DFT results

intermetallic TaMoCo4Al2 in P4/mmm; r2SCAN; electronic DOS in a window of about ±0.2 eV centered on the Fermi energy 0.297 states/eV per atom; near-EF spin polarization 93.57 %; largest atomic spin magnetic moment 1.245 μB
intermetallic IrAl8 in I4/mmm, (110) plane strained biaxially by -1.5%; r2SCAN; electronic DOS in a window of about ±0.2 eV centered on the Fermi energy 0.408 states/eV per atom; strain energy 4.939 meV per atom; average in-plane normal stress (+ tensile, − compressive) -3.745 GPa
Y3PdIn5 in P-62m, +1.5% uniaxial strain along [1-100], other dimensions held; r2SCAN; electronic DOS in a window of about ±0.2 eV centered on the Fermi energy 0.301 states/eV per atom; strain energy 2.084 meV per atom; uniaxial stress (tension positive) 1.831 GPa
lanthanum yttrium boride (LaY2B6) in R-3m; PBEsol; electronic DOS in a window of about ±0.2 eV centered on the Fermi energy 0.442 states/eV per atom
PdAg2Te in Cmcm; HSE06; electronic DOS in a window of about ±0.2 eV centered on the Fermi energy 0.097 states/eV per atom
niobium tin platinum telluride (NbSnPtTe6) in R3; optB88-vdW; electronic DOS in a window of about ±0.2 eV centered on the Fermi energy 0.520 states/eV per atom
intermetallic ZrCo4Al5 in P4/mmm; OFR2; electronic DOS in a window of about ±0.2 eV centered on the Fermi energy 0.419 states/eV per atom
titanium lead selenide (TiPbSe) in P4/nmm; PBEsol; electronic DOS in a window of about ±0.2 eV centered on the Fermi energy 0.620 states/eV per atom
RuVCoGa in F-43m, on the lattice of RuFeCoGa; LDA; electronic DOS in a window of about ±0.2 eV centered on the Fermi energy 1.063 states/eV per atom; average electron speed at the Fermi level 1.769 10⁵ m/s; near-EF spin polarization 51.65 %; largest atomic spin magnetic moment 0.497 μB
SbAl4PAs4 in Imm2; SCAN; electronic DOS in a window of about ±0.2 eV centered on the Fermi energy 0.218 states/eV per atom
CaYPd4Si2P2 in P4mm; r2SCAN; electronic DOS in a window of about ±0.2 eV centered on the Fermi energy 0.382 states/eV per atom
Nb7Sn in I4/mmm; SG4; electronic DOS in a window of about ±0.2 eV centered on the Fermi energy 1.208 states/eV per atom